Computed values

Calculations on SnTaO4 (tin tantalum oxide) [P2/c] with r2SCAN+rVV10 yield a magnetic moment per atom of 0.0 μ_B/atom.

With r2SCAN+U, we obtain for Fe8Ti3O16 (iron titanium oxide) [Cc] (remark: the magnetic order is undecided) a magnetic moment per atom of 0.0 μ_B/atom.

With r²SCAN, we obtain for CaIr2O5 (calcium iridium oxide) [Pm] (remark: the magnetic order is undecided) a magnetic moment per atom of 0.0 μ_B/atom.

With r2SCAN+rVV10, we obtain for ZrNbMoS5 (zirconium niobium molybdenum sulfide) [Cm] a magnetic moment per atom of 0.0 μ_B/atom.

Calculations on MgNiO2 (magnesium nickel oxide) [R-3m] with r2SCAN+U yield a magnetic moment per atom of 0.0 μ_B/atom.

Calculations on Mn3GeB [Pm-3m] with r²SCAN yield a magnetic moment per atom of 2.1 μ_B/atom.

Calculations on Fe6Si2B [P-62m] with r²SCAN yield a magnetic moment per atom of 1.5 μ_B/atom.

Calculations on AlSr2AsO6 [Fm-3m] with r²SCAN yield a magnetic moment per atom of 0.0 μ_B/atom.